[DFT-PBEsol] (001) Fe2Ni surface [Cmcm], thickness t = 5.1 Å: net magnetic moment = 2.07 μB/atom
[MGGAC] Cs2UBr6 [Fm-3m], (111) surface, 19.1 Å film: net magnetic moment = 0.22 μB/atom
[DFT-r2SCAN] Pt2Ni3Cu [P4/mmm]: net magnetic moment = 0.48 μB/atom
[DFT-r2SCAN] (11-20) Co2Cu3Al2 surface [R3m], thickness t = 5.2 Å: net magnetic moment = 0.49 μB/atom
[rMS-RPBEl] (100) CaCo2B2N surface [I4/mmm], thickness t = 6.9 Å: net magnetic moment = 0.28 μB/atom
[DFT-r2SCAN] (110) MoFe2Pt3 surface [P4/mmm], thickness t = 5.7 Å (remark: doubtful: the cells may be in different spin or electronic states, so their differences needn't come from the stated change): net magnetic moment = 1.26 μB/atom
[HISS] SrMg2Ir2, (100) film, ≈11-Å-thick layer with the outermost Ir substituted by Co, indices in the ordered crystal's lattice basis: net magnetic moment = 0.27 μB/atom
[PBEsol+SOC] (110) LuFeNO surface [P4/mmm], thickness t = 4.6 Å: net magnetic moment = 0.98 μB/atom
[DFT (LDA)] Co2TlSe2 [I4/mmm]: net magnetic moment = 0.28 μB/atom
[BLYP] (110) ScFeIrRh surface [F-43m], thickness t = 4.4 Å: net magnetic moment = 0.85 μB/atom
[WC] (11-20) Cr2C surface [R-3m], thickness t = 6.9 Å: net magnetic moment = 0.36 μB/atom
[DFT-r2SCAN] (001) FeZn2 surface [Cmcm], thickness t = 6.3 Å: net magnetic moment = 0.88 μB/atom
[r2SCAN+rVV10] (001) Ni2Cu surface [C2/c], thickness t = 8.1 Å: net magnetic moment = 0.45 μB/atom
[DFT-PBEsol] (100) Co3NiCu3 surface [I4mm], thickness t = 6.2 Å: net magnetic moment = 0.81 μB/atom
[DFT-PBEsol] (001) FeCo4Ni7 surface [P-1], thickness t = 6.0 Å: net magnetic moment = 1.22 μB/atom
[DFT-PBEsol] (101) rutile MoO2 surface, thickness t = 5.2 Å: net magnetic moment = 0.00 μB/atom
[DFT-PBEsol] Eu2O2S [P-3m1], (10-11) surface, 11.9 Å film: net magnetic moment = 2.40 μB/atom
[TM] NiPdF10 [P-1]: net magnetic moment = 0.33 μB/atom
[DFT-PBEsol] Fe13In3 [Amm2]: net magnetic moment = 1.91 μB/atom
[DFT (LDA)] alpha-TiCl3 [R-3], sheet, 1 layer: net magnetic moment = 0.25 μB/atom
[DFT-PBEsol] LiFePb2O6, (010) film, ca. 8 Å thick, in the ordered crystal's own setting (remark: not the ground state): net magnetic moment = 0.34 μB/atom
[PBEsol+U] SmRu2Si2 [I4/mmm]: net magnetic moment = 1.04 μB/atom
[DFT-r2SCAN] Fe4Pt3Pd2 [C2/m], (001) surface, 15.3 Å film: net magnetic moment = 1.66 μB/atom
[LDA+U] TmFe2Si2 [I4/mmm]: net magnetic moment = 0.41 μB/atom